compound  symmetry  case  theory  remark  result
orthorhombic BaSiO<sub>3</sub>  -  under biaxial strain of -3.6% in the (100) plane  DFT-r2SCAN  -  volume 15.3 Å³/atom
CrAl  Fd-3m  +3% biaxial strain parallel to (110), zero out-of-plane strain  DFT-HSE06  -  calculated smallest direct gap 1.627 eV; largest spin moment on one atom 3.229 μB
C<sub>3</sub>H<sub>12</sub>AlN  R3m  -  HSE06+D3  doubtful: two programs disagree under rVV10  lattice constant a 9.165 Å; lattice constant c 6.562 Å
Ge<sub>4</sub>SSe<sub>3</sub>  Pm  -  r²SCAN+rVV10  -  hole mass (harmonic mean over directions) 1.178 m_e
MgSc<sub>4</sub>Co<sub>5</sub>  P4/mmm  with the lattice vectors of MgV<sub>4</sub>Co<sub>5</sub>  DFT-r2SCAN  doubtful  density of states within about 0.2 eV of the Fermi level 0.324 states/eV per atom
beta′-MoO<sub>3</sub>  -  3 GPa  DFT-r2SCAN  doubtful  electron effective mass 0.62 m_e
Zr<sub>2</sub>ScCo<sub>3</sub>  Immm  -  DFT-PBEsol  -  volume 15.2 Å³/atom
CsLiCdF<sub>6</sub>  P-31c  -  DFT-r2SCAN  -  formation energy -2.08 eV/atom